Calculated properties

At the HSE06@PBE level, vacancy-ordered double perovskite Rb2SnBr6 in Fm-3m (remark: doubtful) shows a theoretical widest DOS gap near the Fermi level E_F of 2.317 eV.
According to PET-OMAD-S (machine-learned potential), the (11-20) surface of ZrMoN2 in P-6m2 (7.3 Å film) has a specific surface energy of 2.32 J/m^2.
According to r2SCAN, Pb_Ga (site 2 of 3) in ordered Ga1.5Al0.5O3 in No. 8 (1/9 substitution) has a largest local magnetic moment (spin contribution) of 0.192 μB.
At the SCAN level, the (010) surface of ordered Ga0.8Al0.2P in No. 44 (9.7 Å slab) shows a theoretical bandgap of 1.27 eV.
According to PBE, an ultrathin sheet of ordered BiSbTe0.5Se2.5 has an average nearest-neighbor distance of 2.898 Å, a z_max − z_min of the atomic positions of 7.235 Å, a unit-cell parameter a of 4.166 Å, a b of 7.217 Å, an average bond length from Te to its 3 closest atoms of 3.138 Å and an average bond length from Se to its 3 closest atoms of 2.898 Å.
According to MS2, the (100) surface of ordered Ga0.8Al0.2P0.8As0.2 in No. 44 (7.8 Å slab) has an electron affinity χ of 4.17 eV.
At the MACE-MPA-0 (machine-learned potential) level, ordered LiAl0.5Ga0.5O2 in No. 20 shows a polycrystalline transverse sound velocity of 3.884 km s⁻¹ and a θ_D from the mean sound velocity of 572.9 K.
At the RPBE level, the (10-10) surface of w-BN in P63mc (8.8 Å film) (remark: doubtful: it includes the strain energy of another functional's geometry) shows a specific surface energy of 2.03 J/m^2.
At the rVV10 level, Mo4S2AsTe5 in No. 8 (middle one of the dopant pairs) (remark: doubtful: the moment doesn't fit the electron count, so bands are partly filled on this k-mesh) shows a net μ_spin per cell of 0.709 μB and a largest local magnetic moment (spin contribution) of 0.106 μB.
According to PBE, the (0001) surface of beta-Sn3N4 in P63/m (5.2 Å film) has an average nearest-neighbor distance of 2.029 Å, a slab thickness between the outermost nuclei of 4.693 Å and a minimum nearest-neighbour distance of 1.964 Å.
According to PBEsol, SnGeSi14 in Amm2 has an E_mix (ref. GeSi7 and SnSi7, both Pmm2) of 2.818 meV per atom.
According to PET-MAD-S 1.6 (machine-learned potential), ordered Hf2.5Zr0.5N2 in No. 6 has a heat of formation of -1.58 eV/atom.
According to AM05, CuAg3Br4 in P-43m has a heat of formation of -0.30 eV/atom.
At the SevenNet-l3i5 (machine-learned potential) level, ordered Mg0.5Zn0.5ScAlO4 in No. 44 shows a polycrystalline transverse sound velocity of 4.464 km s⁻¹ and a θ_D from the mean sound velocity of 666.9 K.
According to r2SCAN, the (010) surface of Pb3GeSn2 in No. 44 (7.0 Å slab) has a work function Φ of 4.65 eV.
According to PBEsol, cubic BiNa3 has a cell volume per atom of 27.3 Å³ per atom.
At the PBE+D3(BJ) level, Sb_Se in CdI2-type PtSe2 (1/18 substitution) (remark: doubtful) shows an electronic DOS in a window of about ±0.4 eV centered on the Fermi energy of 0.264 states/eV per atom.
According to r2SCAN, neutral V_S (next to 3 Mg and 1 Zn) in ordered Mg0.5Cd0.25Zn0.25S in No. 160 (cell size N_atoms = 32) has an average nearest-neighbor outward relaxation at the defect site of -0.228 Å and a maximum change in position of a host atom of 0.586 Å.
According to LDA, Sb_Ge (next to 4 Si) in ordered Si0.5Ge0.4Sn0.1 in No. 160 (25% Sb doping) has an electronic DOS in a window of about ±0.4 eV centered on the Fermi energy of 0.348 states/eV per atom.
According to LAK, B3 BeS has an ω_max(Γ) of the simulation cell of 664.5 cm-1.
At the LDA level, the (010) surface of ordered Hf0.5Ti0.5Ge in No. 38 (3.8 Å slab) (remark: doubtful) shows a work function Φ of 4.15 eV.
According to PBEsol, the (010) surface of TaYO4 in No. 14 (7.4 Å slab) has a specific surface energy of 1.13 J/m^2.
At the PBE+D2 level, the (110) surface of CsCl-type ZnTi (13.2 Å slab) (remark: doubtful: it includes the strain energy of another functional's geometry) shows a specific surface energy of 2.30 J/m^2.
According to HSE06@PBE, the (0001) surface of alpha-quartz SiO2 in P3121 (5.5 Å film) has a theoretical bandgap of 5.40 eV. Measurements on bulk SiO2 (quartz, P3121) find a band gap of 9.0 eV (approximate).
At the PBEsol level, neutral V_O (4-fold site) in ordered Hf0.75Ti0.25O2 in No. 215 (24-atom cell, chemical potentials of the pure elements) shows a ΔE_f of 5.86 eV.
According to r2SCAN, VHfSi in No. 129 has an electronic DOS in a window of about ±0.2 eV centered on the Fermi energy of 0.405 states/eV per atom.
According to PBE, a thin film exposing the (0001) face of Ru (~9 Å thick, outermost Ru replaced by Rh) has an electronic DOS in a window of about ±0.2 eV centered on the Fermi energy of 1.252 states/eV per atom.
According to HSE06@PBE, the (001) surface of monoclinic WZnO4 (7.5 Å slab) has an electron affinity χ of 4.27 eV.
At the r2SCAN level, the (10-10) surface of AlNiY in No. 189 (12.1 Å slab) shows a work function Φ of 3.01 eV.
At the PBE level, the (11-20) surface of CuRh in No. 187 (5.3 Å slab) shows a work function Φ of 4.58 eV.
At the PBE+D3(BJ) level, VOClBr in Imm2 shows a unit-cell parameter a of 3.547 Å, a b of 3.598 Å, a lattice constant c of 12.23 Å, a calculated density of 3.877 g/cc, an average nearest-neighbor distance of 2.133 Å and a mean interlayer spacing ⟨d⟩ of 6.117 Å.
According to PBE+rVV10L, an ultrathin sheet of ordered Ta0.5Nb0.5Se0.5S0.5Te has a work function Φ of 5.13 eV.